1. Hf3Zr2CN4 (I4mm), (110) surface, 4.5 Å film: DFT (PBEsol) surface energy γ 1.8 J/m²
2. Cs3F2Cl(10-10) (P-3m1), 7.6 Å film: HSE06 hybrid DFT calculated smallest direct gap 5.643 eV
3. intermetallic YbSn3, (111) thin film, about 11 Å thick: DFT (PBEsol) (remark: doubtful) density of states within about 0.2 eV of the Fermi energy 0.412 states/eV per atom
4. titanium iridium cobalt silicide (TiIrCoSi) (F-43m), (110) slab, 10.4 Å film: SevenNet-0 (machine-learned potential) (remark: not the ground state) surface energy γ 1.1 J/m²
5. bct Sn(001) (I4/mmm), 16.9 Å film: DFT (PBEsol) surface energy γ 0.5 J/m²; vs measured: Sn (I41/amd): mean surface energy = 0.68 J/m² (polycrystal)
6. vanadium molybdenum niobium oxide (VMo2NbO8) (Cmmm): r2SCAN+D3(BJ) (remark: not the ground state) density of states within about 0.4 eV of the Fermi energy 0.316 states/eV per atom, spin polarization near the Fermi level 14.26 %, largest on-site spin moment 1.410 μ_B
7. CsLaSTe (R3m), Lu-for-La substitution (Lu_La), 1 in 13: HSE06 hybrid DFT substitutional energy 0.7 eV
8. zinc-blende HgSe (F-43m), Tl-for-Hg substitution (Tl_Hg), 1 in 16: r2SCAN meta-GGA a-axis length 6.218 angstrom, average of the 4 shortest interatomic distances from the doping site 2.740 angstrom, relative variation of the volume per atom 1.279 %
9. Fe2Rh6B (Fm-3m), (111) surface, 4.5 Å film: HSE06 hybrid DFT (remark: doubtful: it includes the strain energy of another functional's geometry) surface energy γ 2.1 J/m²
10. strontium titanium antimonide (SrTiSb2) (R-3m): HSE06 hybrid DFT calculated electronic band gap 0.0 eV
11. intermetallic In3La2YGa3 (Amm2): WC density of states within about 0.4 eV of the Fermi energy 0.586 states/eV per atom
12. intermetallic LaAu3In4 (P4/mmm): r2SCAN+D3(BJ)-ATM density of states within about 0.4 eV of the Fermi energy 0.410 states/eV per atom
13. SnS2 (R-3m), sheet, 2 layers: DFT-LDA E_vac − E_CBM 5.5 eV; vs measured: SnS2 (P-3m1): electron affinity = 4.2 eV
14. intermetallic RuIrCuAl(110) (P4mm), 8.1 Å film: HSE06 hybrid DFT calculated electronic band gap 0.0 eV
15. titanium selenide (Ti2Se3) (P21/m), (010) slab, 7.0 Å film: r2SCAN+D3(BJ) surface energy γ 1.0 J/m²
16. intermetallic Ti3Rh2Pt2 (C2/m): r2SCAN meta-GGA cell volume per atom 15 Å³/atom
17. BaHg2 (Imma), neutral Hg vacancy, 24-atom cell: HSE06 hybrid DFT density of states within about 0.4 eV of the Fermi energy 0.660 states/eV per atom
18. Ba4GeBr4 (C2/m), neutral Ge on the Br site (Ge_Br) (5-fold site), 27-atom cell, from the pure elements: TM (remark: doubtful: it includes the strain energy of another functional's geometry) defect formation enthalpy ΔHf 4.6 eV
19. BeZnS2 (Pna21): r2SCAN+D3(BJ) (remark: doubtful) conduction-band effective mass 0.46 m_e
20. intermetallic TiV2Ir(110) (Ama2), 3.9 Å film: r2SCAN+SOC (remark: doubtful: it includes the strain energy of another functional's geometry) surface energy γ 2.6 J/m²
21. Ta2Si3Ge (Amm2): HSE06 hybrid DFT E_f -0.4 eV/atom
22. intermetallic PdNi(11-20) (P3m1), 5.3 Å film: DFT (PBEsol) mean distance to the closest neighbouring atom 2.424 angstrom, height difference between the highest and lowest nuclei in the film 4.097 angstrom, minimum atomic pair distance r_min 2.328 angstrom
23. PtSeTe (C2/m), neutral H in an interstitial position (H_i), 36-atom cell, from the pure elements: vdW-DF-C09 (remark: doubtful: it includes the strain energy of another functional's geometry) defect formation enthalpy ΔHf 0.4 eV
24. magnesium silver tin selenide (MgAg2SnSe4) (I-42m): SevenNet-l3i5 (machine-learned potential) C44 15.79 GPa, highest Γ-point phonon frequency of the simulation cell 257.5 cm-1, isotropic Poisson ratio (VRH) 0.371, polycrystalline longitudinal sound velocity 3.512 km/s, speed of sound (shear waves, polycrystal) 1.589 km/s, Debye temperature ΘD from the average sound velocity 174.8 K
25. manganese zinc titanium oxide (MnZnTi2O6) (R3), Cd-for-Zn substitution (Cd_Zn), 1 in 4: HSEsol calculated largest Eg near the Fermi energy 3.174 eV, calculated ε(lowest unoccupied) − ε(highest occupied) 3.174 eV, cell spin magnetic moment 20 μ_B, largest on-site spin moment 4.536 μ_B
26. intermetallic PdCu5Zn6 (C2/m), In-for-Zn substitution (In_Zn) (next to 6 Cu, 2 Pd and 4 Zn), 1 in 18: DFT (PBEsol) a-axis length 4.017 angstrom, unit cell dimension b 12.09 angstrom, lattice parameter c 6.331 angstrom, average of the 12 shortest interatomic distances from the doping site 2.748 angstrom, relative variation of the volume per atom 1.758 %
27. platinum telluride (Pt3Te2) (R32), (10-10) slab, 7.8 Å film: SCAN+rVV10 (remark: doubtful: it includes the strain energy of another functional's geometry) surface energy γ 0.9 J/m²
28. Pt (I4/mmm), Lu at a substitutional site (Lu_Pt), 1 in 36: MS-PBEl density of states within about 0.4 eV of the Fermi energy 1.369 states/eV per atom
29. intermetallic MgYPd4Sn2(11-20) (R-3m), 4.6 Å film: HSE06 hybrid DFT (remark: doubtful: it includes the strain energy of another functional's geometry) surface energy γ 1.0 J/m²
30. potassium sodium palladium sulfide (KNaPdS2) (Cmc21): PBEsol+DMFT largest screened d-shell local moment in the paramagnetic phase 0.001 μ_B, highest instantaneous on-site magnetic moment of the d electrons 0.790 μ_B
31. intermetallic TaNi3(0001) (R-3m), 19.2 Å film: DFT (PBEsol) density of states within about 0.2 eV of the Fermi energy 0.425 states/eV per atom
32. CuInSn (P4/nmm), neutral Cu-on-Sn antisite, 24-atom cell: DFT (PBEsol) density of states within about 0.4 eV of the Fermi energy 0.381 states/eV per atom